We ran r²SCAN+rVV10//rev-vdW-DF2 on H2 adsorbed on Ru(0001) precovered with 2.5 (MeCp) per nm² (1.59 nm² cell) (remark: the same calculation in rev-vdW-DF2 missed its lab check on clean surfaces; an adsorbed state may be short-lived) and found that its adsorption energy (negative if bound) is -0.53 eV. When Al(N(CH3)2)3 adsorbed on Al/Sc-terminated Al3Sc(111) precovered with 2.0 acac per nm² (2.03 nm² cell, acac: acetylacetonate) is calculated with optB88-vdW//rev-vdW-DF2 (remark: the same calculation in rev-vdW-DF2 missed its lab check on clean surfaces; the layer rearranges into a higher form than its reference, and a lower one may exist), the adsorption energy (negative if bound) is -1.96 eV and the change in adsorption energy from the clean surface (positive if weaker) is 0.17 eV. When SiH4 on F/Rh(111) at an F precoverage of 11.9 atoms/nm² (supercell area of 1.01 nm²) is calculated with RPBE//rev-vdW-DF2 (remark: the same calculation in rev-vdW-DF2 missed its lab check on clean surfaces; it may split as it lands), the adsorption energy (negative if bound) is -0.06 eV. We ran HSE06-D3//r²SCAN+rVV10 on MeOH adsorbed on fluorinated α-Al2O3(1-102), with 8.2 terminal F and 8.2 bridging F per nm² (undissociated, 0.82 molecules/nm²) (remark: not checked against measurements; the surface is metastable, as it has a lower form; a bond of the surface opens) and found that its adsorption energy (negative if bound) is -2.07 eV.